Simulation summary

[harmonic transition-state theory on RPBE//rev-vdW-DF2] formation of Mo(CH₃NCH₂)(N(CH₃)₂)3* and H* from Mo(N(CH₃)₂)4* on the (321) surface of Mo with Al preadsorbed at an areal density of 5.4 nm⁻², 1.67 nm² cell (remark: may be too fast, as any rise to the separated fragments isn't counted; the reactant is unbound in this method, so this means little): log10 of the forward rate coefficient in s⁻¹ at 200 °C = 11.5, log10 of the forward rate coefficient in s⁻¹ at 300 °C = 11.8, log10 of the forward rate coefficient in s⁻¹ at 400 °C = 12.0
[ωB97M-V//ωB97X-D3(BJ)] gaseous CoCp(CO)(py), name: carbonyl(cyclopentadienyl)(pyridine)cobalt (remark: not checked against measurements; spin-contaminated): anion vertical electron detachment energy (VEDE) = 0.80 eV
[rev-vdW-DF2] dissociation of RhH(PF₃)₄* into RhH(PF₃)₃* and PF₃* on the Rh(111) surface precovered with PF₃ at 1.9 nm⁻², 1.57 nm² cell (remark: this method missed its lab check on clean surfaces' barriers): forward barrier E_a,fwd, referenced to the adsorbed reactant = 0.04 eV, E_TS relative to the gas-phase reactant = -1.86 eV
[HSE06] Mg-doped monoclinic Hf₀.₂₅Zr₀.₇₅O₂ (P21/c) with Mg on 6.25% of cation sites and charge-compensating vacancies on 3.12% of O sites, stress-free, one quasi-random Zr23Hf7Mg2O62 cell: average low-frequency dielectric constant at constant strain = 18.0, smallest eigenvalue of the static ε_r tensor at zero strain change = 15.8, intermediate principal static dielectric constant (strain-clamped) = 18.7, highest principal static relative permittivity at constant strain = 19.5
[r2SCAN+rVV10] Pt(111) surface, no adsorbates or surface termination groups, reaction SiH2Cl2 → SiH2Cl* + Cl* (dissociative adsorption), 1.07 nm² cell (remark: not checked against measurements; its electronic state is in doubt): energy change on going from the separated reactants to the product = -1.57 eV
[ωB97M(2) with measured sublimation enthalpies and rev-vdW-DF2's formation energy of the solid] reaction Co(Me-amd)2(g) + 4 SiH3Cl(g) → CoSi2(s) + 2 CH3CHNCH3(g) + 2 SiCl2(g) + 2 HCN(g) + 7 H2(g), Me-amd: N,N'-dimethylacetamidinate (remark: the same calculation in ωB97M-V missed its lab check): enthalpy change of the reaction at 298 K = 3.22 eV
[HISS] B on Si's site with added H near the interface of Si3N4 on Si(001), 0.7 Å into the Si from interface 1 (remark: one site in one model; shallow levels aren't counted; includes a wider rearrangement of the stack): defect charge stable across the Si bandgap = 0.00 e
[PBEsol on r2SCAN geometries] substitutional Zr on the Ta site in amorphous Ta₄₀W₃₅Si₂₅, mean over sites (remark: not checked against measurements; a learned potential made the glass; only 2 sites gave a value; sites were chosen for an easy hop of the host's atom): attractive interaction energy with a neighbouring Ta vacancy (negative if repulsive) = 0.42 eV, E_m (hop into adjacent Ta vacancy) = 0.52 eV, vacancy-mechanism activation energy referenced to Ta self-diffusion, ΔE_m − E_b with E_b positive for attraction = -0.77 eV
[DD-r2SCAN] c-silicon, (In_Si–Au_Si) defect complex, in its lowest form at each charge (remark: the spin is unsure): relaxation volume ΔV_rel of the 0 charge state = 14.3 Å3, dE_f/dε for biaxial strain in the (001) plane, tension positive, q = 0 = -111 meV/%, minimum ∂E_form/∂ε over orientations, uniaxial tension along [110] with lateral relaxation, charge state 0 = -91 meV/%, strain derivative of the defect formation energy for uniaxial stress along [110] (tensile strain positive), charge state 0, maximum over defect orientations = -14 meV/%
[r2SCAN ΔSCF on r2SCAN+rVV10 geometries] hydroxylated m-HfO₂(1̄11) with 2.3 terminal OH, 2.3 bridging OH and 2.3 H₂O per nm², surface Hf atom (bonded to 6 O, and to F of the adsorbate; 2.7 Å below the adsorbate-free surface's top heavy atom; one of 2 alike) beside reacted hexafluorobutadiene (split into F (on Hf) and C4F5 (on O)), coverage 0.76 per nm² (remark: its lab check passed, but had no case like this; its calibration, in a metal, may not carry over; other products may be lower; less sure for a transition metal in a compound): Hf 4f7/2 binding energy (referenced to the vacuum level of the adsorbate-free surface, calibrated to one measured line) = 20.96 eV
[PBEsol on HSE06 geometries] monoclinic gallium oxide, Rh_Ga defect, charge +2, spin 1, on the Ga site with 6 O at a mean 2.00 Å, about Cs symmetry, nucleus: Ga with 4 O at 1.81 to 1.91 Å, 3.38 Å from the atom with the most spin, mean of 2 alike (remark: the isotropic part lacks core polarization): A_iso(⁶⁹Ga) = -6.75 MHz, anisotropic part (A∥ − a_iso)/2 of the ⁶⁹Ga hyperfine interaction = 1.34 MHz
[r²SCAN] Ni2Si (space group Pnma), free-standing 0.74 nm thick (010) film, 4 atomic layers, 300 K, current along [100] (remark: not checked against measurements): Sharvin conductance per unit width with E_F shifted by -0.2 eV = 4.28 G₀/nm, Sharvin conductance per unit width with E_F shifted by -0.1 eV = 4.49 G₀/nm, Sharvin conductance per unit width with E_F shifted by +0.1 eV = 6.30 G₀/nm, Sharvin conductance per unit width with E_F shifted by +0.2 eV = 6.94 G₀/nm
[ωB97M-V/C-PCM//B3LYP-D4] aqueous cleavage of the Si-H bond of Si(OH)₃-H by HF with H₃O⁺, 3 further explicit waters, etchant at 1 mol/L, its parts already together, associative path (remark: this method missed its lab check; the change with temperature is unreliable): log10 k (Eyring, per bond, k in s⁻¹, 80 °C, 1 M preassociated etchant) = 0.1
[r2SCAN on r2SCAN+rVV10 geometries] (101) face of alpha-cristobalite SiO₂ carrying 4.9 hydroxyls per square nanometre as single silanols, N atom (in a molecule with no bond to the surface; bonded to H and 2 C; accepting an H bond from O) of intact adsorbed HNEt2, coverage 0.61 per nm² (remark: at best metastable, as a reacted form is lower): initial-state Bader charge of N (no core hole) = -1.14 e, net Bader charge of the core-ionized nitrogen atom, core-hole charge included = -1.17 e, Bader electrons gained by the adsorbate upon core-hole creation (overestimates the charge transfer) = 0.11
[r²SCAN] polar orthorhombic (Pca21) ZrO₂ with Sn on 6.25% of the cation sites, (111) film at +2% biaxial strain, one quasi-random Zr30Sn2O64 cell, uniform polarization reversal with oxygen crossing the cation planes, through Pbcm (remark: the same calculation in r2SCAN+rVV10 missed its lab check; real films switch at far lower fields): E_c,int from the path's maximum slope, forward direction = 14.5 MV/cm, intrinsic coercive field from the maximum slope of the switching path, backward = 15.1 MV/cm
[PBEsol on rescaled r2SCAN geometries] cubic copper (space group #225), Co_Cu + O_i defect complex, 108-site supercell, 1.91 Å apart, sharing 4 host neighbours, O beside 5 Cu (remark: not checked against measurements): binding energy (positive for attraction) = 0.277 eV
[r2SCAN+rVV10 on r2SCAN geometries] an extra Bi atom in porous organosilicate glass (SiCOH) with two methyl groups to three Si, charge 0, mean over cells' lowest sites (remark: not checked against measurements; the glass is a bond-switching model): E_sol vs. bulk Bi = 2.21 eV, solution energy with a gas-phase Bi atom as reference = -0.33 eV
[transition-state theory on PBEsol with r2SCAN+rVV10's prefactor] a single Co adatom on monolayer 1T-HfSe2 (remark: the same calculation in r2SCAN+rVV10 missed its lab check on barriers; functionals disagree on its spin): jump rate per path along the easiest diffusion direction at 25 °C = 5.1e-06 s⁻¹, jump rate per path along the easiest diffusion direction at 100 °C = 0.021 s⁻¹, jump rate per path along the easiest diffusion direction at 250 °C = 270 s⁻¹, jump rate per path along the easiest diffusion direction at 400 °C = 52000 s⁻¹
[r²SCAN] Cl on O's site in amorphous Ga-Zn oxide (Ga:Zn = 2:1), charge +1, as a chloride ion, with Cl bonded to Zn at 2.29 Å, Ga at 2.34 Å (remark: a learned potential made the glass): wavenumber of the highest harmonic normal mode of the defect in a frozen host = 308 cm-1, net atomic charge of that Cl from Bader analysis = -0.65 e
[PBE0-D3(BJ)/SMD//B3LYP-D4] Ge–Ge bond scission by NH₂O⁻ in water for the germanium model cluster GeH(GeH₃)₂–GeH₃, 3 further explicit waters, etchant at 1 mol/L, direct path with no adduct (remark: this method missed its lab check; the change with temperature is unreliable; ωB97M-V's barriers for Ge and SiGe are far above those from measured etch rates): log10 k (Eyring, per bond, k in s⁻¹, 80 °C, 1 M etchant) = -7.6
[rev-vdW-DF2] splitting of surface-bound SiH₃Cl into adsorbed SiH₃ and one chlorine adatom on the silicon-terminated (112) face of tetragonal WSi₂ precovered with 16.9 fluorine atoms per square nanometer, 1.24 nm² cell (remark: the layer has a lower arrangement that the search missed; the surface itself rearranges; the layer rearranges into a higher form than its reference, and a lower one may exist; may include a further rebuilding of the surface): silicon-chlorine distance in the activated complex (bond being broken) = 2.40 Å, abs(ν_imag) at the TS, rigid slab = 206 cm-1, transition-state net Bader charge of the adsorbate = -0.03 e, ΔZPE‡ (forward) = -0.02 eV
[r2SCAN with HSE06 band edges] cubic boron nitride (space group #216), Siᵢ defect (remark: a lower state may be missing; the guest may have taken a host atom's site; the host's gap may be too narrow): (0/+1) donor level above the valence band = 3.35 eV, (0/+1) donor level below the conduction band = 2.44 eV
[r²SCAN] a-InGaZnO (In:Ga:Zn = 3:1:2), O atom (bonded to 2 In and 2 Zn; 2.93 Å from the defect) at an O vacancy (charge +2; the missing O was bonded to 2 In and 1 Zn; nearest metals Zn at 2.2 Å, In at 2.3 Å, In at 2.4 Å, Zn at 2.7 Å and In at 3.0 Å) (remark: such values missed their lab check; a learned potential made the glass; includes a lasting rearrangement of the glass): C_Q (e²qQ/h) of ¹⁷O = 2.27 MHz, quadrupole asymmetry parameter η = 0.79
[optB88-vdW//rev-vdW-DF2] surface reaction Si₃H₈* → SiH₃SiHSiH₃* + H* on silicon-terminated tetragonal MoSi₂(112) precovered with 2.4 (CH₃)₃CN/nm², 1.65 nm² cell (remark: not checked against measurements; the layer rearranges into a higher form than its reference, and a lower one may exist): reaction energy at infinite separation of the adsorbed species = -0.82 eV